At the r²SCAN level, the (011) surface of BaSr2FeO5 (space group Immm) (ending in half a plane of Ba over O) shows a mean of the two principal surface stresses (tension positive) of -0.5 N/m. According to r²SCAN, the (001) surface plane of Ag4P2S7 (space group C2/c) (outermost layer Ag, subsurface S) has a mean of the two principal surface stresses (tension positive) of -0.3 N/m. According to r²SCAN, the (001) surface plane of BiCuPdS3 (space group P2_12_12_1) (outermost layer Cu, subsurface 2 S) has a mean of the two principal surface stresses (tension positive) of 0.4 N/m. At the r²SCAN level, the (10-11) surface plane of Ni6ZnAl8 (space group R-3) (outermost layer a half layer of Zn, subsurface Ni) shows a mean of the two principal surface stresses (tension positive) of 0.7 N/m. At the r²SCAN level, the (001) surface plane of BaCaGaF7 (space group P2/c) (outermost layer 3 F, subsurface Ba) shows a mean of the two principal surface stresses (tension positive) of 0.8 N/m. According to r²SCAN, the (100) surface plane of WMo3 (space group P4/mmm) (outermost layer a half layer of Mo, subsurface WMo) has a mean of the two principal surface stresses (tension positive) of 2.7 N/m. At the r²SCAN level, the (001) surface plane of TiTa2C3 (space group Immm) (outermost layer a half layer of TiC, subsurface TaC) shows a mean of the two principal surface stresses (tension positive) of 1.3 N/m. According to r²SCAN, the (011) surface of Ni2RhS4 (space group Imma) (ending in half a plane of Ni2Rh over 4 S) has a mean of the two principal surface stresses (tension positive) of -0.2 N/m.